Computed values

With SevenNet-0 (machine-learned potential), we obtain for tetragonal barium aluminum tin oxide (BaAl$_{2}$SnO$_{6}$) [P4/mmm] a lowest zone-center optical phonon frequency (negative if imaginary) of -80.48 cm-1. Calculations on trigonal indium magnesium titanium chloride (InMgTiCl$_{6}$) [P312] with DFT-PBEsol yield a lowest zone-center optical phonon frequency (negative if imaginary) of 44.88 cm-1. With MACE-MPA-0 (machine-learned potential), we obtain for tetragonal V$_{2}$Ir$_{3}$Zn intermetallic [P4/mmm] a lowest zone-center optical phonon frequency (negative if imaginary) of 60.09 cm-1. With PET-OMat-S (machine-learned potential), we obtain for hexagonal magnesium copper palladium germanide (Mg$_{4}$CuPdGe$_{2}$) [P$\bar{6}$m2] a lowest zone-center optical phonon frequency (negative if imaginary) of 58.11 cm-1. Calculations on rhombohedral barium selenide (Ba$_{4}$Se$_{3}$) [R$\bar{3}$m] with DFT-HSE06 yield a lowest zone-center optical phonon frequency (negative if imaginary) of 31.81 cm-1. With PET-OMat-S (machine-learned potential), we obtain for tetragonal calcium platinum silver antimonide (Ca$_{2}$Pt$_{4}$AgSb$_{3}$) [P$\bar{4}$m2] a lowest zone-center optical phonon frequency (negative if imaginary) of -43.60 cm-1. Calculations on orthorhombic In$_{2}$B$_{2}$As$_{3}$Bi [Fmm2] with PET-OMat-S (machine-learned potential) yield a lowest zone-center optical phonon frequency (negative if imaginary) of 36.30 cm-1. Calculations on monoclinic C$_{32}$H$_{16}$O$_{6}$ [P2$_{1}$/c] with HSE06+D3(BJ) (remark: doubtful: the cell isn't fully relaxed) yield a lowest zone-center optical phonon frequency (negative if imaginary) of 12.24 cm-1. Calculations on tetragonal InNi$_{2}$Al intermetallic [P4/mmm] with DFT-HSE06 yield a lowest zone-center optical phonon frequency (negative if imaginary) of 123.4 cm-1. With PET-OMat-S+D3(BJ) (machine-learned potential), we obtain for hexagonal Li$_{6}$AsBi [P$\bar{6}$m2] a lowest zone-center optical phonon frequency (negative if imaginary) of 59.53 cm-1. With PET-OMat-S (machine-learned potential), we obtain for rhombohedral SbAlF$_{6}$ [R$\bar{3}$] a lowest zone-center optical phonon frequency (negative if imaginary) of 82.84 cm-1. With PET-OMat-S+D3(BJ) (machine-learned potential), we obtain for cubic sodium niobium oxide (at 4 gigapascals) a lowest zone-center optical phonon frequency (negative if imaginary) of -150.7 cm-1. With rVV10, we obtain for rhombohedral strontium subnitride (Sr$_{2}$N) [R$\bar{3}$m] (in the Ca$_{2}$N lattice) a lowest zone-center optical phonon frequency (negative if imaginary) of 112.0 cm-1. Calculations on YSc2AlN4 [C2/m] with PET-OMat-S (machine-learned potential) yield a lowest zone-center optical phonon frequency (negative if imaginary) of -72.02 cm-1. With DFT-r2SCAN, we obtain for monoclinic Gd$_{6}$As$_{2}$P$_{3}$Te [C2/m] a lowest zone-center optical phonon frequency (negative if imaginary) of 63.65 cm-1. Calculations on trigonal lutetium indium chromium oxide (LuInCr$_{2}$O$_{8}$) [P$\bar{3}$m1] with SevenNet-l3i5 (machine-learned potential) yield a lowest zone-center optical phonon frequency (negative if imaginary) of -50.03 cm-1. With PET-OMat-S (machine-learned potential), we obtain for orthorhombic Y$_{8}$C$_{2}$BiPb$_{3}$ [Amm2] a lowest zone-center optical phonon frequency (negative if imaginary) of 62.03 cm-1. With MACE-MPA-0 (machine-learned potential), we obtain for Mg3Y4Fe2 [P2/m] a lowest zone-center optical phonon frequency (negative if imaginary) of 69.59 cm-1. With EAM (force field), we obtain for Ni4Ag5Cu [P4/mmm] a lowest zone-center optical phonon frequency (negative if imaginary) of 42.21 cm-1. Calculations on orthorhombic SrNiPdInSi [Pma2] with MACE-MPA-0 (machine-learned potential) yield a lowest zone-center optical phonon frequency (negative if imaginary) of 38.91 cm-1. With PET-MAD-S 1.6 (machine-learned potential), we obtain for tetragonal Cd$_{3}$SeTe$_{2}$ [I$\bar{4}$m2] a lowest zone-center optical phonon frequency (negative if imaginary) of 29.42 cm-1. With DFT-PBEsol, we obtain for LiAg4Zn4 [I4/mmm] a lowest zone-center optical phonon frequency (negative if imaginary) of 84.90 cm-1. Calculations on tetragonal CoAu$_{3}$ intermetallic [I4/mmm] with DFT-PBEsol (remark: not the ground state) yield a lowest zone-center optical phonon frequency (negative if imaginary) of 93.47 cm-1. Calculations on tetragonal CuSbAs$_{2}$ [I$\bar{4}$2d] with SevenNet-0 (machine-learned potential) yield a lowest zone-center optical phonon frequency (negative if imaginary) of 24.09 cm-1.